gaseous MnS⁻, septet, anion of: manganese monosulfide
functional: r2SCAN-D4//ωB97X-D3(BJ)
remark: the quintet is spin-contaminated, so the true gap may differ much; a ground state's spin is unsure
electronic energy of the quintet relative to the septet: 0.34 eV